Bi4Sb2Se4S2Te3 (P-1, #2) by HSE06+D3 → avg. distance from Sb to its 6 NNs 2.947 Å
Ca8BiSbTe4Br2 (C222, #21) by DFT (r2SCAN) → avg. distance from Sb to its 6 NNs 3.106 Å
Y6P2Sb3As (Cm, #8) by DFT (r2SCAN) → avg. distance from Sb to its 6 NNs 3.061 Å, avg. distance from As to its 6 NNs 2.951 Å
Sr2SbAsO6 (C2/m) by hybrid DFT (HSE06) → avg. distance from Sb to its 6 NNs 1.995 Å, avg. distance from As to its 6 NNs 2.110 Å
In4Ga2Sb5P (C2, #5) by DFT (r2SCAN) → avg. distance from Sb to its 6 NNs 3.008 Å, avg. distance from P to its 6 NNs 2.704 Å
Sn3Bi6SbAs2 (C2/m, #12) by DFT (r2SCAN) → avg. distance from Sb to its 6 NNs 3.148 Å, avg. distance from As to its 6 NNs 3.034 Å
BiSbSSe2 (Pm) by r2SCAN+D3(BJ) → avg. distance from Sb to its 6 NNs 2.868 Å, avg. distance from Bi to its 6 NNs 2.919 Å
BiSb3S2Se2Te2 (Pm, #6) by HSE06+D3 → avg. distance from Sb to its 6 NNs 2.890 Å, avg. distance from Bi to its 6 NNs 2.949 Å
Bi2In2Sb2Se9 (C2/m, #12) by HSE06+D3 → avg. distance from Sb to its 6 NNs 2.871 Å
Y6AsBi2Sb3 (C2, #5) by DFT (r2SCAN) → avg. distance from Sb to its 6 NNs 3.105 Å, avg. distance from Bi to its 6 NNs 3.130 Å
Y6AsSb5 (C2/m, #12) by DFT (r2SCAN) → avg. distance from Sb to its 6 NNs 3.094 Å
lanthanum orthoantimonate (C2/c, #15) by hybrid DFT (HSE06) → avg. distance from Sb to its 6 NNs 2.018 Å